First-principles data

HSE06//r2SCAN+rVV10 run on pristine p(2×2)-reconstructed Si0.5Ge0.5(100) slab with tilted dimers after H adsorption at 3.3 per nm², removal of one surface atom as GeH4(g), surface area of 1.23 nm² per cell (remark: not checked against measurements; an upper bound; one random arrangement of the alloy) finished: lowest-energy removal cost among the sites examined, any ligands taken off the surface = 5.02 eV